DFT results

r2SCAN gives Sr2Rh3Sn [R-3m] an ε″ (interband, 0.5 eV) of 52, an ε″ (interband, 0.75 eV) of 43, an ε″ (interband, 1 eV) of 28, an ε″ (interband, 1.25 eV) of 29, an ε″ (interband, 1.5 eV) of 28 and an ε″ (interband, 2 eV) of 19.
r2SCAN gives Ti$_5$MoGa$_2$ [P$\bar{4}$m2] an ε″ (interband, 0.5 eV) of 94, an ε″ (interband, 0.75 eV) of 59, an ε″ (interband, 1 eV) of 44, an ε″ (interband, 1.25 eV) of 35, an ε″ (interband, 1.5 eV) of 27 and an ε″ (interband, 2 eV) of 24.
r2SCAN predicts that Ag$_7$Au$_2$In$_2$ [C2/m] has an ε″ (interband, 0.5 eV) of 109, an ε″ (interband, 0.75 eV) of 60, an ε″ (interband, 1 eV) of 43, an ε″ (interband, 1.25 eV) of 29, an ε″ (interband, 1.5 eV) of 18 and an ε″ (interband, 2 eV) of 7.5.
r2SCAN gives Zr5Mn4In [P4/mmm] an ε″ (interband, 3 eV) of 13 and an ε″ (interband, 5 eV) of 8.6.